DFT results

r²SCAN run on Co5Al3 [Im-3m] (remark: without LO-TO splitting) finished: top zone-centre optical mode = 396 cm⁻¹
AM05 run on tetragonal Al2PBi [I-42d] finished: harmonic mean of the directional hole effective masses = 0.206 m_0
PET-MAD-S 1.6 (machine-learned potential) run on Zr5Nb3Pd2 [Amm2] finished: enthalpy of formation = -0.11 eV per atom
PBEsol+DMFT run on tetragonal MnCuYGe2 [I-4m2], [110] axis strained uniaxially by +1.5% finished: largest local d moment surviving at long times in the paramagnet = 3.126 μB, maximum short-time (τ = 0) d-shell moment = 3.353 μB
GGA-PBEsol run on hexagonal RhTiGe [P63/mmc] finished: minimum optical phonon frequency ω_min at the Γ point (imaginary modes negative) = 102.6 cm⁻¹, basal-plane resistivity due to electron-phonon scattering at room temperature = 38.88 micro-ohm cm, c-axis resistivity due to electron-phonon scattering at room temperature = 10.79 micro-ohm cm, electron-phonon coupling parameter = 0.534, electron mean free path (EMFP) at room temperature = 4.368 nm
BLYP run on trigonal Ga2Y3ScN6 [P3m1] (remark: doubtful: it includes the strain energy of another functional's geometry) finished: enthalpy of formation = -1.12 eV per atom
r²SCAN run on cubic ZnNiHfMg [F-43m], lattice parameters set to MgHfPtZn values finished: density of electronic states g(E) within roughly 0.2 eV on either side of the Fermi level = 0.556 states/eV per atom, mean magnitude of the group velocity on the Fermi surface = 4.161 10⁵ m/s, max. atomic spin moment ms = 0.000 μB, orientationally averaged unscreened plasma frequency = 4.078 eV, orientation-averaged ρλ product = 14.05 10⁻¹⁶ Ω m²
r2SCAN+D3(BJ) run on triclinic TiHf2Se3S3 [P1] finished: harmonic mean of the directional hole effective masses = 0.294 m_0, max. Γ phonon freq. (computed cell) = 320.4 cm⁻¹, ΔE_mix vs. R-3 Hf2TiSe6 and R-3 Hf2TiS6 = 1.312 meV atom⁻¹
HSE run on tetragonal Al7AuLa2 [P-4m2], lattice parameters set to Sr2AuAl7 values finished: theoretical band gap = 0.00 eV
GGA-PBEsol run on orthorhombic AuRhIr2Ba2B4 [C222] finished: atomic volume = 17.2 A^3/atom
r²SCAN run on rhombohedral W3P2N [R32] finished: enthalpy of formation = -0.10 eV per atom
r²SCAN run on rhombohedral ordered Mg0.4Zn0.6Se [R3m] (remark: without LO-TO splitting) finished: top zone-centre optical mode = 330 cm⁻¹